Calculated properties

[a collision-limit estimate on ωB97M-V//PBE0-D3(BJ)] gas-phase reaction MoF5Cl → MoF5 + Cl (remark: not checked against measurements): log10 of an upper bound on the high-pressure rate constant in s⁻¹ (200 °C) = -2.1, log10 of an upper bound on the high-pressure rate constant in s⁻¹ (300 °C) = 1.3, log10 of an upper bound on the high-pressure rate constant in s⁻¹ (400 °C) = 3.7
[a collision-limit estimate on r2SCAN-D4//PBE0-D3(BJ)] gas-phase reaction [ZnMeI]2 → 2 ZnMeI (remark: not checked against measurements): log10 of an upper bound on the high-pressure rate constant in s⁻¹ (200 °C) = 9.7, log10 of an upper bound on the high-pressure rate constant in s⁻¹ (300 °C) = 10.8, log10 of an upper bound on the high-pressure rate constant in s⁻¹ (400 °C) = 11.6
[a collision-limit estimate on ωB97M-V//PBE0-D3(BJ)] gas-phase reaction GeMe3I → GeMe2I + Me (remark: not checked against measurements): log10 of an upper bound on the high-pressure rate constant in s⁻¹ (200 °C) = -17.1, log10 of an upper bound on the high-pressure rate constant in s⁻¹ (300 °C) = -10.9, log10 of an upper bound on the high-pressure rate constant in s⁻¹ (400 °C) = -6.5
[a collision-limit estimate on ωB97M(2)//PBE0-D3(BJ)] gas-phase reaction V(OH)4 → V(OH)3 + OH (remark: not checked against measurements): log10 of an upper bound on the high-pressure rate constant in s⁻¹ (200 °C) = -24.2, log10 of an upper bound on the high-pressure rate constant in s⁻¹ (300 °C) = -16.6, log10 of an upper bound on the high-pressure rate constant in s⁻¹ (400 °C) = -11.3
[a collision-limit estimate on ωB97M(2)//PBE0-D3(BJ)] gas-phase reaction CCl4 → CCl3 + Cl (remark: not checked against measurements): log10 of an upper bound on the high-pressure rate constant in s⁻¹ (200 °C) = -13.5, log10 of an upper bound on the high-pressure rate constant in s⁻¹ (300 °C) = -8.0, log10 of an upper bound on the high-pressure rate constant in s⁻¹ (400 °C) = -4.2
[a collision-limit estimate on PBE0-D3(BJ)] gas-phase reaction SiCl2(NMe2)2 → SiCl2(NMe2) + NMe2 (remark: not checked against measurements): log10 of an upper bound on the high-pressure rate constant in s⁻¹ (200 °C) = -22.2, log10 of an upper bound on the high-pressure rate constant in s⁻¹ (300 °C) = -14.8, log10 of an upper bound on the high-pressure rate constant in s⁻¹ (400 °C) = -9.6
[a collision-limit estimate on CCSD(T)//PBE0-D3(BJ)] the gas-phase reaction Al(NMe2)2 → Al(NMe2) + NMe2 (remark: not checked against measurements): log10 of an upper bound on the high-pressure rate constant in s⁻¹ (200 °C) = -2.9, log10 of an upper bound on the high-pressure rate constant in s⁻¹ (300 °C) = 0.9, log10 of an upper bound on the high-pressure rate constant in s⁻¹ (400 °C) = 3.5
[a collision-limit estimate on r2SCAN-D4//PBE0-D3(BJ)] the gas-phase reaction BCl2(OH) → BCl2 + OH (remark: not checked against measurements): log10 of an upper bound on the high-pressure rate constant in s⁻¹ (200 °C) = -46.8, log10 of an upper bound on the high-pressure rate constant in s⁻¹ (300 °C) = -35.4, log10 of an upper bound on the high-pressure rate constant in s⁻¹ (400 °C) = -27.5
[a collision-limit estimate on r2SCAN-D4//PBE0-D3(BJ)] gas-phase reaction Ba(OH)2 → Ba(OH) + OH (remark: not checked against measurements): log10 of an upper bound on the high-pressure rate constant in s⁻¹ (200 °C) = -31.2, log10 of an upper bound on the high-pressure rate constant in s⁻¹ (300 °C) = -22.9, log10 of an upper bound on the high-pressure rate constant in s⁻¹ (400 °C) = -17.0
[a collision-limit estimate on PBE0-D3(BJ)] the gas-phase reaction WF4Cl2 → WF3Cl2 + F (remark: not checked against measurements): log10 of an upper bound on the high-pressure rate constant in s⁻¹ (200 °C) = -27.3, log10 of an upper bound on the high-pressure rate constant in s⁻¹ (300 °C) = -19.3, log10 of an upper bound on the high-pressure rate constant in s⁻¹ (400 °C) = -13.7
[a collision-limit estimate on PBE0-D3(BJ)] gas-phase reaction AsCl2(OMe) → AsCl2 + OMe (remark: not checked against measurements): log10 of an upper bound on the high-pressure rate constant in s⁻¹ (200 °C) = -13.3, log10 of an upper bound on the high-pressure rate constant in s⁻¹ (300 °C) = -7.7, log10 of an upper bound on the high-pressure rate constant in s⁻¹ (400 °C) = -3.8
[a collision-limit estimate on r2SCAN-D4//PBE0-D3(BJ)] gas-phase reaction ZrCp(OEt)3 → ZrCp(OEt)2 + OEt (remark: not checked against measurements): log10 of an upper bound on the high-pressure rate constant in s⁻¹ (200 °C) = -26.5, log10 of an upper bound on the high-pressure rate constant in s⁻¹ (300 °C) = -18.3, log10 of an upper bound on the high-pressure rate constant in s⁻¹ (400 °C) = -12.5
[a collision-limit estimate on r2SCAN-D4//PBE0-D3(BJ)] the gas-phase reaction CuBr → Cu + Br (remark: not checked against measurements): log10 of an upper bound on the high-pressure rate constant in s⁻¹ (200 °C) = -21.4, log10 of an upper bound on the high-pressure rate constant in s⁻¹ (300 °C) = -15.2, log10 of an upper bound on the high-pressure rate constant in s⁻¹ (400 °C) = -10.7
[a collision-limit estimate on ωB97M-V//PBE0-D3(BJ)] the gas-phase reaction Rh(CO)4 → Rh(CO)3 + CO (remark: not checked against measurements): log10 of an upper bound on the high-pressure rate constant in s⁻¹ (200 °C) = 9.6, log10 of an upper bound on the high-pressure rate constant in s⁻¹ (300 °C) = 11.1, log10 of an upper bound on the high-pressure rate constant in s⁻¹ (400 °C) = 12.2
[a collision-limit estimate on CCSD(T)//PBE0-D3(BJ)] the gas-phase reaction MoF5(OiPr) → MoF5 + OiPr (remark: not checked against measurements): log10 of an upper bound on the high-pressure rate constant in s⁻¹ (200 °C) = -11.5, log10 of an upper bound on the high-pressure rate constant in s⁻¹ (300 °C) = -6.0, log10 of an upper bound on the high-pressure rate constant in s⁻¹ (400 °C) = -2.1
[a collision-limit estimate on PBE0-D3(BJ)] gas-phase reaction Fe(allyl)2 → Fe(allyl) + allyl (remark: not checked against measurements; a ground state's spin is unsure): log10 of an upper bound on the high-pressure rate constant in s⁻¹ (200 °C) = -14.6, log10 of an upper bound on the high-pressure rate constant in s⁻¹ (300 °C) = -8.6, log10 of an upper bound on the high-pressure rate constant in s⁻¹ (400 °C) = -4.3
[a collision-limit estimate on ωB97M(2)//PBE0-D3(BJ)] gas-phase reaction Fe(OAc)3 → Fe(OAc)2 + OAc (remark: not checked against measurements): log10 of an upper bound on the high-pressure rate constant in s⁻¹ (200 °C) = -11.2, log10 of an upper bound on the high-pressure rate constant in s⁻¹ (300 °C) = -5.9, log10 of an upper bound on the high-pressure rate constant in s⁻¹ (400 °C) = -2.1
[a collision-limit estimate on PBE0-D3(BJ)] gas-phase reaction ReI3 → ReI2 + I (remark: not checked against measurements): log10 of an upper bound on the high-pressure rate constant in s⁻¹ (200 °C) = -7.7, log10 of an upper bound on the high-pressure rate constant in s⁻¹ (300 °C) = -3.7, log10 of an upper bound on the high-pressure rate constant in s⁻¹ (400 °C) = -0.9
[a collision-limit estimate on ωB97M(2)//PBE0-D3(BJ)] gas-phase reaction RhCl(cod) → RhCl + cod, cod: 1,5-cyclooctadiene (remark: not checked against measurements; spin-orbit coupling is treated only roughly): log10 of an upper bound on the high-pressure rate constant in s⁻¹ (200 °C) = -20.8, log10 of an upper bound on the high-pressure rate constant in s⁻¹ (300 °C) = -13.8, log10 of an upper bound on the high-pressure rate constant in s⁻¹ (400 °C) = -8.9
[a collision-limit estimate on ωB97M(2)//PBE0-D3(BJ)] gas-phase reaction MoCl5(NCMe) → MoCl5 + MeCN, NCMe: acetonitrile (remark: not checked against measurements): log10 of an upper bound on the high-pressure rate constant in s⁻¹ (200 °C) = 10.6, log10 of an upper bound on the high-pressure rate constant in s⁻¹ (300 °C) = 11.9, log10 of an upper bound on the high-pressure rate constant in s⁻¹ (400 °C) = 12.7
[a collision-limit estimate on PBE0-D3(BJ)] gas-phase reaction [MoH4]2 → 2 MoH4 (remark: not checked against measurements): log10 of an upper bound on the high-pressure rate constant in s⁻¹ (200 °C) = -7.6, log10 of an upper bound on the high-pressure rate constant in s⁻¹ (300 °C) = -3.5, log10 of an upper bound on the high-pressure rate constant in s⁻¹ (400 °C) = -0.6
[a collision-limit estimate on ωB97M-V//PBE0-D3(BJ)] gas-phase reaction WCl5(NEt2) → WCl5 + NEt2 (remark: not checked against measurements; unsure, as CCSD(T) disagrees; spin-orbit coupling is treated only roughly): log10 of an upper bound on the high-pressure rate constant in s⁻¹ (200 °C) = 0.7, log10 of an upper bound on the high-pressure rate constant in s⁻¹ (300 °C) = 4.0, log10 of an upper bound on the high-pressure rate constant in s⁻¹ (400 °C) = 6.4
[a collision-limit estimate on PBE0-D3(BJ)] gas-phase reaction GeF4(thf) → GeF4 + THF, thf: tetrahydrofuran (remark: not checked against measurements; at the collision or kT/h limit): log10 of an upper bound on the high-pressure rate constant in s⁻¹ (300 °C) = 13.1
[a collision-limit estimate on ωB97M(2)//PBE0-D3(BJ)] gas-phase reaction Cu(nacnac)(thf) → Cu(nacnac) + THF, nacnac: N,N'-dimethyl-2,4-pentanediiminato, thf: tetrahydrofuran (remark: not checked against measurements): log10 of an upper bound on the high-pressure rate constant in s⁻¹ (200 °C) = 12.9